Relaxed structures from a DFT study of interstitial H near the interface of Al2O3 on Al0.25Ga0.75N(0001)

They can include metastable forms and reference structures, such as a clean host or a free molecule. Learned potentials proposed many of the starting structures, and made any amorphous part.

A periodic cell (Al71Ga56H5N75O79, charge -1), relaxed in r2SCAN:
286
Lattice="11.4785 0 0 -0.4415 11.47 0 -0.3357 -0.4538 23.5157" pbc="T T T"
N 3.486 0.887 0.015
N 5.572 3.178 0.041
N 2.524 4.001 0.123
N 10.944 4.798 0.107
N 7.838 5.495 0.068
N 0.796 10.094 0.06
N 0.35 1.685 0.194
N 8.717 2.4 0.15
N 4.705 6.292 0.202
N 6.915 8.594 0.186
N 6.53 0.165 0.315
N 1.73 7.084 0.275
N 10.034 7.846 0.322
N 3.946 9.332 0.257
N 9.106 10.922 0.326
Al 5.168 1.46 0.728
Ga 2.176 2.18 0.722
Ga 10.469 3.01 0.747
Ga 7.342 3.72 0.689
Ga 4.317 4.466 0.767
Ga 1.213 5.256 0.802
Ga 9.566 6.002 0.808
Ga 6.532 6.763 0.781
Al 3.481 7.575 0.844
Ga 0.348 8.354 0.848
Ga 2.56 10.625 0.759
Ga 10.949 11.34 0.803
Al 8.277 0.721 0.88
Ga 8.661 9.092 0.898
Al 5.661 9.838 0.863
N 5.162 1.393 2.671
N 2.143 2.168 2.697
N 10.505 2.971 2.7
N 7.388 3.727 2.686
N 4.306 4.491 2.725
N 6.513 6.798 2.735
N 3.388 7.559 2.73
N 5.652 9.893 2.748
N 2.543 10.668 2.72
N 10.938 11.371 2.746
N 8.23 0.684 2.758
N 1.229 5.305 2.754
N 9.601 6.013 2.761
N 0.384 8.306 2.789
N 8.715 9.09 2.814
Al 6.492 0.185 3.343
Al 3.434 0.931 3.337
Ga 5.628 3.194 3.323
Ga 2.538 3.976 3.343
Ga 3.86 9.363 3.35
Ga 0.354 1.698 3.352
Ga 8.724 2.477 3.356
Ga 10.94 4.747 3.381
Ga 7.821 5.501 3.362
Ga 4.742 6.284 3.355
Al 1.673 7.045 3.376
Ga 10.06 7.805 3.384
Ga 6.942 8.578 3.408
Ga 0.799 10.114 3.396
Ga 9.153 10.891 3.392
N 6.51 0.18 5.241
N 3.398 0.894 5.251
N 0.3 1.72 5.307
N 8.771 2.478 5.312
N 5.634 3.215 5.276
N 2.533 3.974 5.291
N 10.917 4.704 5.337
N 7.8 5.542 5.313
N 4.786 6.314 5.308
N 1.656 7.034 5.271
N 10.026 7.836 5.332
N 3.83 9.383 5.297
N 0.817 10.123 5.339
N 9.162 10.836 5.342
N 6.979 8.559 5.356
Ga 8.275 0.68 5.927
Ga 5.167 1.435 5.911
Ga 2.088 2.188 5.943
Al 10.493 2.957 5.95
Ga 7.4 3.733 5.931
Ga 4.309 4.506 5.897
Ga 9.595 6.022 5.927
Al 6.519 6.803 5.918
Ga 3.419 7.577 5.927
Ga 0.339 8.322 5.942
Al 8.725 9.082 5.933
Ga 5.623 9.867 5.918
Al 2.543 10.629 5.926
Ga 11.38 -0.085 5.96
Ga 1.213 5.252 5.954
N 4.255 4.499 7.827
N 6.524 6.803 7.801
N 8.745 9.094 7.824
N 2.56 10.601 7.821
N -0.065 -0.057 7.914
N 8.279 0.704 7.879
N 5.154 1.457 7.858
N 2.048 2.218 7.91
N 10.487 2.899 7.855
N 7.422 3.699 7.881
N 1.243 5.22 7.918
N 9.608 6.008 7.865
N 3.423 7.619 7.874
N 0.34 8.31 7.887
N 5.576 9.876 7.859
Ga 4.749 6.291 8.443
Ga 6.951 8.615 8.448
Ga 6.494 0.196 8.504
Ga 3.392 0.917 8.507
Al 0.321 1.684 8.537
Al 8.736 2.447 8.47
Ga 5.602 3.256 8.484
Al 2.563 3.962 8.484
Ga 10.903 4.717 8.516
Ga 7.83 5.521 8.488
Ga 1.67 7.041 8.523
Ga 10.048 7.789 8.512
Al 3.85 9.374 8.48
Ga 0.803 10.089 8.54
Ga 9.186 10.881 8.499
N 8.763 2.459 10.348
N 4.767 6.295 10.347
N 5.56 3.315 10.411
N 2.631 3.938 10.368
N 7.807 5.533 10.435
N 6.931 8.704 10.374
N 3.852 9.421 10.367
N 9.212 10.879 10.438
N 6.456 0.215 10.456
N 3.372 0.879 10.474
N 0.293 1.671 10.486
N 10.869 4.687 10.469
N 1.676 7.019 10.489
N 10.05 7.757 10.456
N 0.847 10.041 10.504
Ga 7.378 3.713 10.942
Ga 1.263 5.175 10.948
Ga 5.124 1.538 11.017
Ga 2.083 2.21 11.029
Al 10.446 2.924 11.037
Ga 6.493 6.861 10.984
Ga 3.484 7.593 10.996
Ga 8.736 9.107 10.999
Al 5.589 9.917 10.998
Ga 8.274 0.68 11.075
Ga 0.33 8.249 11.148
Al 2.556 10.595 11.112
Ga -0.067 -0.188 11.179
Al 4.311 4.644 11.171
Ga 9.543 5.999 11.178
H 3.085 5.439 12.252
H 8.326 0.604 12.606
O 0.884 4.914 12.741
O 6.621 7.41 12.724
O 5.363 9.97 12.741
O 4.78 2.029 12.846
O 7.424 3.261 12.754
O 5.16 4.821 12.807
O 3.92 7.615 12.778
O 9.078 8.99 12.823
O 10.421 2.884 12.874
O 2.594 10.803 12.907
O 1.916 2.381 12.978
O 9.005 6.131 13.014
O 0.224 7.882 13.049
O -0.239 10.745 12.992
Al 0.538 3.408 13.638
Al 5.793 3.379 13.632
Al 3.977 6.026 13.635
Al 8.162 7.684 13.562
Al 5.322 8.328 13.703
Al 8.817 2.834 13.776
Al 0.808 6.348 13.774
Al 4.179 10.771 13.834
Al 10.58 9.212 13.94
Al 3.378 2.156 13.972
Al 1.157 11.17 14.18
O 2.388 6.173 14.613
O 8.712 1.278 14.652
O -0.394 5.548 14.745
O 5.562 0.432 14.831
O 4.157 3.541 14.812
Al 9.316 5.74 14.796
O 6.949 8.575 14.777
O 5.053 6.789 14.881
O 4.25 9.355 14.878
O 3.121 0.69 14.994
O 0.452 0.834 15.048
O 9.519 7.645 15.009
O 6.723 2.913 15.122
O 9.062 3.975 15.062
O 0.748 9.676 15.129
O 9.485 10.199 15.131
Al 10.185 0.444 15.272
O 0.799 3.38 15.385
Al 7.067 1.091 15.461
O 7.516 5.854 15.54
Al 8.006 9.538 15.856
Al 6.449 7.216 15.973
Al 7.52 4.148 16.199
Al 4.528 0.762 16.362
Al -0.133 4.781 16.357
Al 2.358 6.34 16.38
O 7.282 11.017 16.427
Al 4.364 3.884 16.548
Al 4.017 9.033 16.549
Al 0.552 1.953 16.554
O 2.503 8.099 16.719
O 10.328 1.273 16.8
Al 0.99 9.117 16.773
O 9.724 5.725 16.894
Al 9.605 7.498 16.926
O 0.799 6.08 17.012
O 7.963 8.2 17.029
O 6.158 1.341 17.066
O 3.827 2.288 17.116
O 5.939 4.427 17.23
O 5.29 7.94 17.216
O 3.299 5.131 17.274
O 10.812 8.765 17.308
O 3.955 10.666 17.307
O -0.215 3.417 17.559
O 8.495 3.701 17.686
Al 7.173 0.29 17.95
O 1.522 1.334 17.983
Al 9.621 2.386 17.962
O 1.577 9.813 18.361
Al 9.07 5.257 18.584
O 8.495 1.114 18.668
Al 3.269 2.245 18.792
O 9.724 7.164 18.927
Al 5.063 7.58 18.935
Al 5.883 4.545 19.043
Al 10.272 9.191 18.989
Al 1.523 -0.077 19.092
O 5.907 10.702 19.098
O 2.106 3.602 19.197
Al 2.919 5.234 19.218
O 8.685 10.029 19.226
Al 4.088 10.578 19.212
O -0.628 10.918 19.176
Al 0.28 3.374 19.336
O 4.646 5.919 19.312
O 3.748 8.737 19.272
O 1.702 6.578 19.409
O 3.401 0.537 19.469
O 10.571 2.061 19.493
O 4.791 3.187 19.53
O 10.636 4.851 19.521
Al 1.954 8.378 19.535
Al 9.855 0.389 19.569
O 7.517 5.126 19.584
Al -0.167 6.587 19.698
Al 7.111 9.587 19.712
O 6.491 7.998 19.806
O 0.136 8.449 19.968
O 1.579 -0.334 21.017
O 6.705 1.989 21.223
O 0.547 3.529 21.219
O 3.04 5.033 21.173
O 3.986 10.541 21.195
O 9.292 0.528 21.296
O 3.4 2.207 21.434
Al 5.217 2.852 21.411
O 5.784 4.674 21.431
O 2.054 8.605 21.358
Al 3.179 0.382 21.546
O 8.925 3.766 21.472
Al 7.578 5.043 21.518
O 10.829 6.297 21.469
O 7.225 9.669 21.49
O 8.012 6.838 21.61
O 4.817 7.559 21.602
O 10.013 9.198 21.619
Al 0.472 9.523 21.623
Al 10.588 4.471 21.699
Al 8.326 2.036 21.768
Al 2.236 3.558 21.757
Al 4.458 5.811 21.846
Al 6.617 7.987 21.754
Al 3.675 8.931 21.907
Al 9.624 7.459 22.008
Al 8.735 10.392 22.021
H 0.009 1.209 22.688
H 6.221 -0.306 22.805
H 1.357 6.65 22.769

A periodic cell (Al71Ga56H5N75O79, charge -1), relaxed in r2SCAN:
286
Lattice="11.4785 0 0 -0.4415 11.47 0 -0.3357 -0.4538 23.5157" pbc="T T T"
N 3.493 0.887 0.014
N 5.581 3.178 0.033
N 2.533 3.998 0.122
N 10.955 4.793 0.115
N 7.849 5.494 0.063
N 0.801 10.092 0.061
N 0.359 1.68 0.197
N 8.726 2.397 0.152
N 4.715 6.289 0.198
N 6.923 8.592 0.184
N 6.539 0.163 0.313
N 1.738 7.08 0.276
N 10.044 7.842 0.326
N 3.949 9.33 0.251
N 9.114 10.92 0.33
Al 5.177 1.456 0.728
Ga 2.184 2.177 0.729
Ga 7.353 3.718 0.691
Ga 10.48 3.004 0.754
Ga 4.326 4.464 0.769
Ga 1.225 5.252 0.811
Ga 9.576 5.998 0.815
Ga 6.542 6.761 0.782
Al 3.491 7.572 0.845
Ga 2.567 10.622 0.762
Ga 10.957 11.337 0.811
Al 8.285 0.717 0.885
Ga 0.358 8.351 0.855
Ga 8.669 9.088 0.904
Al 5.667 9.833 0.861
N 5.174 1.383 2.668
N 2.157 2.159 2.7
N 10.521 2.961 2.703
N 7.4 3.718 2.683
N 4.319 4.48 2.723
N 6.526 6.786 2.733
N 3.401 7.548 2.73
N 5.664 9.882 2.743
N 2.555 10.659 2.719
N 10.953 11.361 2.749
N 8.244 0.674 2.76
N 1.244 5.295 2.759
N 9.616 6.004 2.765
N 0.398 8.297 2.792
N 8.729 9.079 2.815
Al 6.506 0.172 3.344
Al 3.447 0.92 3.342
Ga 5.642 3.182 3.325
Ga 0.369 1.687 3.362
Ga 8.738 2.468 3.358
Ga 2.554 3.965 3.351
Ga 10.954 4.736 3.388
Ga 7.835 5.491 3.366
Ga 4.756 6.271 3.36
Al 1.687 7.036 3.382
Ga 10.074 7.797 3.392
Ga 6.955 8.567 3.409
Ga 3.872 9.354 3.352
Ga 0.814 10.105 3.406
Ga 9.169 10.879 3.399
N 6.531 0.158 5.236
N 3.412 0.876 5.252
N 0.32 1.703 5.314
N 8.793 2.465 5.308
N 5.654 3.193 5.275
N 2.553 3.959 5.298
N 10.936 4.689 5.342
N 7.818 5.524 5.315
N 4.803 6.291 5.311
N 1.67 7.02 5.275
N 10.044 7.821 5.338
N 3.846 9.367 5.295
N 0.838 10.109 5.346
N 9.187 10.815 5.344
N 6.997 8.538 5.35
Ga 8.3 0.663 5.919
Ga 5.184 1.407 5.912
Ga 7.419 3.711 5.933
Ga 4.332 4.48 5.907
Ga 9.613 6.008 5.933
Al 6.538 6.786 5.921
Ga 3.438 7.561 5.925
Al 8.738 9.064 5.941
Ga 5.641 9.844 5.921
Al 2.565 10.612 5.943
Ga -0.075 -0.104 5.978
Ga 2.108 2.171 5.956
Al 10.514 2.939 5.954
Ga 1.233 5.238 5.959
Ga 0.357 8.314 5.957
N 5.174 1.407 7.846
N 4.288 4.453 7.843
N 6.543 6.778 7.801
N 8.754 9.067 7.829
N 2.592 10.578 7.836
N -0.034 -0.079 7.93
N 8.32 0.686 7.857
N 2.069 2.205 7.921
N 10.514 2.883 7.859
N 7.445 3.668 7.881
N 1.264 5.204 7.928
N 9.627 5.99 7.87
N 3.445 7.59 7.865
N 0.36 8.304 7.902
N 5.596 9.839 7.851
Ga 4.77 6.263 8.421
Ga 6.537 0.155 8.487
Ga 3.413 0.896 8.541
Al 8.764 2.422 8.466
Ga 5.636 3.173 8.489
Al 2.584 3.943 8.489
Ga 10.919 4.698 8.511
Ga 7.846 5.495 8.483
Ga 1.691 7.035 8.517
Ga 10.066 7.776 8.522
Ga 6.957 8.592 8.481
Al 3.877 9.342 8.503
Ga 9.209 10.853 8.495
Al 0.346 1.664 8.553
Ga 0.851 10.08 8.591
N 8.801 2.446 10.348
N 4.775 6.221 10.33
N 6.565 0.169 10.387
N 5.611 3.176 10.422
N 2.655 3.963 10.397
N 7.821 5.497 10.427
N 6.917 8.657 10.405
N 3.867 9.328 10.379
N 9.234 10.833 10.43
N 3.353 0.896 10.476
N 0.305 1.659 10.502
N 10.889 4.674 10.479
N 1.693 7.007 10.486
N 10.072 7.741 10.466
N 0.917 10.043 10.552
Ga 7.403 3.666 10.917
Ga 1.244 5.185 10.888
Ga 8.313 0.646 11.037
Al 10.472 2.91 11.044
Al 4.404 4.5 10.986
Ga 6.497 6.829 10.976
Ga 3.508 7.542 10.976
Ga 8.719 9.07 11.001
Ga 2.092 2.209 11.073
Ga 0.36 8.264 11.146
Al 5.532 9.963 11.129
Ga 5.137 1.333 11.176
Ga 9.549 5.985 11.172
Ga -0.491 11.241 11.162
Al 2.71 10.625 11.275
O 4.474 11.064 12.214
H 8.352 0.664 12.579
H 5.876 9.35 12.648
O 4.782 4.784 12.727
O 1.154 5.015 12.723
O 7.361 3.35 12.771
O 6.562 7.098 12.793
O 3.851 7.405 12.799
O 8.96 8.872 12.833
O 4.675 2.155 12.928
O 10.417 2.984 12.878
O 1.846 2.477 13
O 9.04 6.053 13.024
O 0.182 7.87 13.048
O -0.492 10.684 12.992
O 2.239 10.767 13.037
Al 5.715 3.444 13.61
Al 8.092 7.536 13.559
Al 8.793 2.854 13.736
Al 0.508 3.594 13.674
Al 5.296 8.176 13.691
Al 3.956 5.931 13.847
Al 0.818 6.392 13.779
Al 10.439 9.107 13.948
Al 3.899 11.021 13.885
Al 3.276 2.324 14.037
Al 0.88 11.06 14.116
O 8.669 1.305 14.641
O -0.35 5.334 14.621
O 2.362 6.184 14.669
O 4.263 9.409 14.691
Al 9.349 5.68 14.809
O 6.928 8.505 14.762
O 5.601 0.397 14.858
O 4.052 3.785 14.855
O 3.23 0.794 14.995
O 5.027 6.761 14.981
O 9.6 7.58 14.999
O 0.398 0.795 15.052
O 6.604 2.964 15.129
O 9.012 3.935 15.071
O 0.618 9.613 15.135
O 9.4 10.172 15.13
Al 10.116 0.424 15.272
O 0.884 3.349 15.41
Al 7.045 1.126 15.456
O 7.519 5.854 15.511
Al 7.933 9.529 15.849
Al 6.482 7.211 16.028
Al 7.487 4.152 16.194
Al 4.565 0.823 16.362
Al -0.086 4.759 16.352
Al 2.353 6.409 16.422
Al 4.047 9.093 16.407
O 7.263 11.016 16.445
Al 0.541 1.927 16.543
Al 4.353 3.965 16.598
O 2.527 8.169 16.657
O 10.298 1.282 16.787
O 9.749 5.694 16.827
Al 0.963 9.117 16.768
O 0.741 6.181 16.909
Al 9.631 7.48 16.913
O 7.962 8.154 16.992
O 6.184 1.393 17.083
O 3.85 2.348 17.125
O 5.288 8.015 17.194
O 5.934 4.508 17.26
O 3.261 5.191 17.326
O 10.787 8.78 17.324
O 3.964 10.685 17.254
O -0.208 3.416 17.55
O 8.481 3.711 17.681
Al 7.171 0.307 17.956
O 1.517 1.325 17.961
Al 9.609 2.395 17.959
O 1.562 9.812 18.356
Al 9.08 5.256 18.567
O 8.492 1.124 18.68
Al 3.293 2.265 18.803
O 9.713 7.117 18.88
Al 5.047 7.618 18.912
Al 10.267 9.219 18.988
Al 1.524 -0.07 19.084
Al 5.891 4.582 19.086
O 5.891 10.719 19.094
O 2.11 3.607 19.199
Al 2.919 5.25 19.246
O 8.674 10.031 19.222
Al 4.073 10.578 19.177
O -0.632 10.933 19.182
Al 0.285 3.374 19.334
O 4.645 5.955 19.327
O 3.726 8.749 19.28
O 3.403 0.543 19.441
O 1.681 6.585 19.374
O 10.571 2.069 19.484
O 4.796 3.21 19.539
O 10.651 4.849 19.496
Al 1.936 8.387 19.537
Al 9.853 0.403 19.575
O 7.538 5.136 19.592
Al -0.186 6.585 19.695
Al 7.095 9.611 19.722
O 6.478 8.021 19.793
O 0.112 8.442 19.962
O 1.584 -0.333 21.01
O 6.716 1.997 21.219
O 0.551 3.532 21.217
O 3.038 5.045 21.175
O 3.977 10.546 21.187
O 9.297 0.53 21.3
O 3.403 2.207 21.422
Al 5.228 2.854 21.423
O 5.793 4.686 21.415
O 2.041 8.601 21.356
O 8.937 3.767 21.473
Al 7.594 5.051 21.521
O 10.815 6.29 21.46
O 7.221 9.681 21.494
Al 3.181 0.382 21.552
O 8.013 6.852 21.604
O 4.818 7.569 21.606
O 10.011 9.201 21.621
Al 0.468 9.529 21.632
Al 10.595 4.466 21.716
Al 8.333 2.04 21.774
Al 2.24 3.558 21.759
Al 4.465 5.822 21.844
Al 6.615 7.996 21.753
Al 3.668 8.936 21.9
Al 9.625 7.462 22.017
Al 8.736 10.395 22.029
H 0.018 1.203 22.691
H 6.231 -0.31 22.803
H 1.366 6.646 22.771

A periodic cell (Al71Ga56H5N75O79, net moment 1 μB), relaxed in r2SCAN:
286
Lattice="11.4785 0 0 -0.4415 11.47 0 -0.3357 -0.4538 23.5157" pbc="T T T"
N 3.494 0.892 0.01
N 5.579 3.183 0.025
N 8.722 2.404 0.143
N 2.53 4.005 0.118
N 10.949 4.802 0.118
N 7.845 5.502 0.059
N 0.802 10.095 0.057
N 0.357 1.688 0.189
N 4.713 6.296 0.197
N 6.922 8.6 0.18
N 6.537 0.17 0.309
N 1.737 7.086 0.273
N 10.041 7.851 0.323
N 3.95 9.334 0.254
N 9.116 10.928 0.328
Al 5.176 1.464 0.723
Ga 2.181 2.184 0.721
Ga 10.475 3.01 0.747
Ga 7.351 3.726 0.685
Ga 4.324 4.469 0.763
Ga 1.222 5.26 0.806
Ga 9.57 6.008 0.812
Ga 6.541 6.769 0.778
Al 3.487 7.577 0.844
Ga 2.565 10.629 0.759
Ga 10.959 11.346 0.805
Al 8.283 0.726 0.877
Ga 0.356 8.357 0.851
Ga 8.667 9.098 0.9
Al 5.668 9.843 0.858
N 5.172 1.396 2.664
N 2.154 2.171 2.693
N 10.515 2.972 2.697
N 7.397 3.73 2.68
N 4.317 4.492 2.719
N 6.523 6.802 2.731
N 3.398 7.561 2.729
N 5.662 9.896 2.742
N 2.552 10.672 2.717
N 10.95 11.374 2.746
N 8.239 0.687 2.753
N 1.24 5.307 2.755
N 9.611 6.017 2.762
N 0.395 8.308 2.79
N 8.725 9.093 2.814
Al 6.503 0.187 3.336
Al 3.445 0.935 3.33
Ga 0.367 1.702 3.349
Ga 8.735 2.479 3.349
Ga 5.639 3.196 3.317
Ga 2.55 3.977 3.338
Ga 4.754 6.284 3.349
Ga 3.871 9.366 3.342
Ga 10.95 4.747 3.375
Ga 7.831 5.505 3.356
Al 1.684 7.047 3.373
Ga 10.07 7.809 3.381
Ga 6.952 8.581 3.403
Ga 0.809 10.117 3.393
Ga 9.163 10.896 3.387
N 6.525 0.177 5.236
N 3.411 0.896 5.247
N 0.317 1.724 5.307
N 8.787 2.476 5.309
N 5.65 3.214 5.276
N 2.551 3.974 5.291
N 10.93 4.704 5.335
N 7.814 5.544 5.31
N 4.802 6.313 5.307
N 1.67 7.034 5.272
N 10.039 7.838 5.335
N 3.846 9.386 5.293
N 0.831 10.127 5.342
N 9.173 10.838 5.339
N 6.993 8.56 5.354
Ga 11.389 -0.079 5.948
Ga 8.288 0.681 5.92
Ga 5.181 1.429 5.897
Ga 2.104 2.19 5.938
Al 10.507 2.957 5.941
Ga 7.42 3.732 5.914
Ga 4.325 4.505 5.887
Ga 1.227 5.249 5.94
Ga 9.61 6.022 5.914
Al 6.535 6.805 5.907
Ga 3.437 7.58 5.907
Ga 0.353 8.325 5.932
Al 8.736 9.087 5.923
Ga 5.638 9.867 5.911
Al 2.56 10.632 5.912
N 4.278 4.493 7.833
N 6.542 6.806 7.799
N 8.757 9.099 7.823
N 2.584 10.605 7.814
N -0.055 -0.047 7.909
N 8.291 0.704 7.882
N 5.171 1.443 7.851
N 2.067 2.223 7.923
N 10.503 2.9 7.856
N 7.448 3.698 7.872
N 1.26 5.213 7.92
N 9.626 6.006 7.862
N 3.446 7.621 7.864
N 0.358 8.312 7.895
N 5.593 9.873 7.863
Ga 5.638 3.233 8.434
Ga 4.769 6.295 8.412
Ga 6.969 8.617 8.44
Ga 6.512 0.189 8.498
Ga 3.41 0.918 8.501
Al 0.337 1.689 8.533
Al 8.755 2.444 8.458
Al 2.582 3.963 8.476
Ga 10.917 4.712 8.501
Ga 7.848 5.521 8.466
Ga 1.699 7.032 8.481
Ga 10.054 7.789 8.484
Al 3.867 9.374 8.465
Ga 0.821 10.112 8.499
Ga 9.2 10.885 8.493
N 8.781 2.458 10.346
N 4.78 6.275 10.339
N 5.615 3.265 10.377
N 2.667 3.969 10.397
N 7.822 5.534 10.424
N 6.948 8.696 10.383
N 3.866 9.406 10.37
N 9.223 10.881 10.447
N 6.473 0.198 10.466
N 3.389 0.878 10.48
N 0.311 1.677 10.492
N 10.882 4.684 10.485
N 1.71 7.003 10.479
N 10.064 7.754 10.459
N 0.867 10.069 10.48
Ga 7.415 3.71 10.912
Ga 1.238 5.173 10.898
Ga 5.14 1.508 11.023
Ga 2.099 2.208 11.043
Al 10.46 2.916 11.037
Al 4.397 4.556 10.98
Ga 6.515 6.864 10.958
Ga 3.511 7.589 10.973
Ga 0.36 8.272 10.963
Ga 8.755 9.112 10.998
Al 5.604 9.907 10.992
Ga 8.287 0.679 11.065
Al 2.571 10.597 11.106
Ga -0.058 -0.184 11.182
Ga 9.548 5.994 11.177
H 8.32 0.686 12.601
O 4.768 4.759 12.746
O 1.164 4.889 12.742
O 6.591 7.349 12.732
O 5.332 9.908 12.737
O 7.347 3.365 12.753
O 3.852 7.472 12.797
O 9.088 8.959 12.834
O 4.753 2.014 12.855
O 10.407 2.928 12.876
O 2.577 10.749 12.918
O 1.885 2.331 12.99
O 9.018 6.138 13.023
O -0.249 10.692 13.005
O 0.489 7.878 13.188
H 1.236 8.456 13.451
Al 0.535 3.419 13.649
Al 5.705 3.385 13.621
Al 8.145 7.658 13.56
Al 5.316 8.296 13.703
Al 8.761 2.855 13.752
Al 4.03 6.014 13.805
Al 4.166 10.737 13.839
Al 0.904 6.211 13.856
Al 3.347 2.154 13.989
Al 10.472 9.272 14.034
Al 1.57 -0.272 14.189
O 8.663 1.299 14.645
O -0.392 5.375 14.627
O 2.461 6.108 14.687
O 5.528 0.409 14.838
O 4.145 3.54 14.842
Al 9.326 5.721 14.808
O 6.962 8.578 14.763
O 5.117 6.779 14.924
O 4.235 9.306 14.874
O 3.082 0.687 15.002
O 0.404 0.828 15.048
O 9.621 7.658 14.991
O 6.676 2.929 15.097
O 9.022 3.963 15.055
O 0.74 9.671 15.123
O 9.425 10.244 15.165
Al 10.134 0.493 15.285
O 0.849 3.354 15.394
Al 7.021 1.109 15.459
O 7.532 5.87 15.521
Al 7.959 9.568 15.883
Al 6.511 7.242 16.021
Al 7.498 4.153 16.185
Al -0.126 4.749 16.336
Al 4.495 0.762 16.376
O 7.232 11.035 16.441
Al 2.375 6.351 16.453
Al 0.549 1.942 16.569
Al 4.356 3.867 16.589
Al 4.031 9.04 16.57
O 2.512 8.11 16.719
O 10.303 1.301 16.806
O 9.742 5.719 16.821
Al 0.992 9.127 16.786
O 0.748 6.147 16.864
Al 9.65 7.5 16.918
O 7.98 8.176 16.989
O 6.129 1.371 17.059
O 3.798 2.279 17.135
O 5.934 4.441 17.231
O 5.309 7.954 17.227
O 3.279 5.114 17.311
O 10.807 8.806 17.303
O 3.95 10.669 17.306
O -0.202 3.423 17.553
O 8.49 3.725 17.667
Al 7.141 0.329 17.965
O 1.502 1.317 17.983
Al 9.604 2.409 17.973
O 1.573 9.816 18.366
Al 9.074 5.273 18.562
O 8.478 1.137 18.669
Al 3.28 2.251 18.83
O 9.726 7.148 18.867
Al 5.069 7.592 18.954
Al 10.269 9.216 18.992
Al 1.519 -0.075 19.105
Al 5.891 4.561 19.061
O 5.891 10.727 19.107
O 2.101 3.596 19.212
O 8.671 10.04 19.19
Al 4.078 10.579 19.229
O -0.635 10.93 19.191
Al 0.275 3.384 19.343
Al 2.929 5.224 19.256
O 4.65 5.931 19.311
O 3.741 8.739 19.254
O 1.689 6.57 19.351
O 3.396 0.537 19.467
O 10.56 2.077 19.488
O 4.788 3.203 19.524
O 10.642 4.865 19.477
Al 1.948 8.373 19.532
Al 9.845 0.404 19.565
O 7.528 5.144 19.572
Al -0.18 6.586 19.697
Al 7.104 9.622 19.726
O 6.502 8.025 19.801
O 0.126 8.437 19.953
O 1.583 -0.339 21.018
O 6.711 1.999 21.204
O 0.54 3.548 21.217
O 3.04 5.045 21.172
O 3.977 10.535 21.189
O 9.29 0.533 21.289
O 2.05 8.591 21.347
O 3.398 2.212 21.418
Al 5.226 2.856 21.428
O 5.791 4.683 21.411
O 8.932 3.775 21.464
Al 7.588 5.055 21.518
O 10.814 6.294 21.456
O 7.232 9.687 21.495
Al 3.178 0.384 21.556
O 8.016 6.852 21.599
O 4.821 7.566 21.587
O 10.013 9.203 21.604
Al 0.473 9.524 21.63
Al 10.586 4.473 21.73
Al 8.328 2.044 21.765
Al 2.233 3.563 21.757
Al 4.467 5.819 21.849
Al 6.624 8.001 21.755
Al 3.669 8.927 21.911
Al 9.625 7.466 22.015
Al 8.744 10.403 22.029
H 0.015 1.209 22.683
H 6.231 -0.303 22.799
H 1.366 6.653 22.767
